- TiWO₅ (100) in Pmn2₁, film 5.7 angstroms in thickness: WC electron affinity 5.47 eV
- NaLiMn2O4 in Pmm2: vdW-DF-C09 maximum atom-resolved spin moment 3.629 Bohr magnetons